Formula; System; Functional; Remark; Log10 of an upper bound on the high-pressure rate constant in s⁻¹ (200 °C); Log10 of an upper bound on the high-pressure rate constant in s⁻¹ (300 °C); Log10 of an upper bound on the high-pressure rate constant in s⁻¹ (400 °C)
the gas-phase reaction LaCp3(NHMe2) → LaCp3 + HNMe2; -; a collision-limit estimate on r2SCAN-D4//PBE0-D3(BJ); not checked against measurements; 9.7; 11.2; 12.2
gas-phase reaction AlCp3 → AlCp2 + Cp; -; a collision-limit estimate on ωB97M(2)//PBE0-D3(BJ); not checked against measurements; -10.5; -5.3; -1.6
gas-phase reaction [ZrH4]2 → 2 ZrH4; -; a collision-limit estimate on PBE0-D3(BJ); not checked against measurements; -5.1; -1.4; 1.2
gas-phase reaction Ti(C5Me5)H3 → Ti(C5Me5)H2 + H; -; a collision-limit estimate on ωB97M(2)//PBE0-D3(BJ); "not checked against measurements; a structure keeps a stray imaginary mode"; -8.7; -3.9; -0.6
the gas-phase reaction ZrCl3(OtBu) → ZrCl2(OtBu) + Cl; -; a collision-limit estimate on ωB97M-V//PBE0-D3(BJ); not checked against measurements; -36.5; -27.1; -20.5
gas-phase reaction Ga(NH2)2(NMe2) → Ga(NH2)2 + NMe2; -; a collision-limit estimate on CCSD(T)//PBE0-D3(BJ); not checked against measurements; -16.8; -10.5; -6.1
gas-phase reaction Li(mmp) → Li + mmp; mmp: 1-methoxy-2-methyl-2-propoxo; a collision-limit estimate on r2SCAN-D4//PBE0-D3(BJ); not checked against measurements; -25.5; -18.1; -12.9
the gas-phase reaction TiCl3(NEt2) → TiCl2(NEt2) + Cl; -; a collision-limit estimate on ωB97M(2)//PBE0-D3(BJ); not checked against measurements; -28.4; -20.5; -14.9